At the ωB97M-V with measured sublimation enthalpies level, the reaction Ru(Me-amd)2(CO)2(g) + 2 H2(g) → Ru(s) + 2 CH3CHNCH3(g) + C2H2(g) + 2 CO(g) + 2 NH3(g) (Me-amd: N,N'-dimethylacetamidinate) (remark: this method missed its lab check) shows an enthalpy change of the reaction at 298 K of 2.14 eV.
At the ωB97M(2) with measured sublimation enthalpies level, the reaction Ir(C2H4)2Cp(g) + 19/2 H2(g) → Ir(s) + C2H4(g) + 7 CH4(g) (remark: the same calculation in ωB97M-V missed its lab check) shows an enthalpy change of the reaction at 298 K of -6.81 eV.
According to ωB97M(2) with measured sublimation enthalpies, the reaction MoCp(CO)2(NO)(g) + 2/3 CH3CH2OH(g) → Mo(s) + 5/6 CpH(g) + 1/6 CH2CHCCH(g) + 2/3 CH3CHO(g) + 3/2 CO2(g) + 2/3 HCN(g) + 1/6 N2(g) (remark: the same calculation in ωB97M-V missed its lab check) has an enthalpy change of the reaction at 298 K of -0.43 eV.
At the ωB97M(2) with measured sublimation enthalpies level, the reaction Rh(CH2CHCH2)(CO)2(g) + 21/2 H2O2(g) → Rh(s) + 5 CO2(g) + 13 H2O(g) (remark: the same calculation in ωB97M-V missed its lab check) shows an enthalpy change of the reaction at 298 K of -36.02 eV.
According to CCSD(T) with measured sublimation enthalpies and rev-vdW-DF2's formation energy of the solid, the reaction TiCpCl3(g) + 4 Al(CH3)3(g) → Al3Ti(s) + AlCl3(g) + 17/5 CpH(g) + 103/10 H2(g) has an enthalpy change of the reaction at 298 K of 5.64 eV.
According to ωB97M-V with measured sublimation enthalpies and rev-vdW-DF2's formation energy of the solid, the heterogeneous reaction Ni(PF₃)₄(gas) + SiH₂I₂(gas) → NiSi(solid) + 4 PF₃(gas) + 2 HI(gas) (remark: this method missed its lab check) has an enthalpy change of the reaction at 298 K of 1.11 eV.
At the CCSD(T) with measured sublimation enthalpies and rev-vdW-DF2's formation energy of the solid level, the reaction Ti(CH3)2Cp2(g) + 2 SiCl4(g) + 8 H2(g) → TiSi2(s) + 6 C2H4(g) + 8 HCl(g) shows an enthalpy change of the reaction at 298 K of 6.78 eV.